First-principles data

| formula | space group | theory | result |
|---|---|---|---|
| orthorhombic RuPuCsO6 | Imma | r2SCAN+U | volume 16.4 Å³ per atom |
| monoclinic ScHo2K3Te6 | C2/m | r2SCAN+rVV10 | electron density of states mass 1.6 m_e; effective density of conduction states at 300 K 4.9e+19 per cm³; distance to the next conduction band 0.17 eV; hole mass 0.49 m_e; hole density of states mass 0.95 m_e; effective density of valence states at 300 K 2.3e+19 per cm³ |
| cubic TbH2 | - | r2SCAN | mean Bader basin volume (Tb) 17.6 Å³; mean Bader basin volume (H) 9.0 Å³ |
| Y6Pt2Te3S | C2/m | r2SCAN+rVV10 | field gradient Vzz (S) 1.19 ×10²¹ V/m²; field gradient's asymmetry (S) 0.04; quadrupole coupling size (S) 2.00 MHz; highest NQR line (S) 1.00 MHz |
| Ti4VCo5 | P4/mmm | r2SCAN | absorption of a small sphere in water (400 to 700 nm) 7.3 μm²/μm³; absorption of a small sphere in water (700 to 1350 nm) 5.3 μm²/μm³ |
| monoclinic TlRb2Cs3Br6 | C2/m | r2SCAN+rVV10 | electrons per atom (filled shells, Tl 6p) 0.8; electrons per atom (filled shells, Br 4p) 5.7; band centre from the valence band top (filled shells, Br 4p) -1.02 eV |
| monoclinic C5H12BaCl2O11P2 | C2/m | r2SCAN+rVV10 | electrons per atom (filled shells, Ba 5p) 6.0; band centre from the valence band top (filled shells, Ba 5p) -9.49 eV; electrons per atom (filled shells, H 1s) 0.5; band centre from the valence band top (filled shells, H 1s) -5.08 eV; electrons per atom (filled shells, C 2p) 2.6; band centre from the valence band top (filled shells, C 2p) -4.84 eV |
| tetragonal AuCo2Ti | P4/mmm | r2SCAN | plasma frequency 3.47 eV; rms Fermi velocity 4.10 ×10⁵ m/s; resistivity times mean free path 18.9 ×10⁻¹⁶ Ω m²; lowest plasma frequency 3.24 eV; highest plasma frequency 3.59 eV; resistivity times mean free path along best axis 17.5 ×10⁻¹⁶ Ω m² |